First-principles data

Formula; Space group; Functional; Formation energy from the elements [eV atom⁻¹]
Rb2AgHoF6; P4/mmm; SevenNet-0 (machine-learned potential); -2.92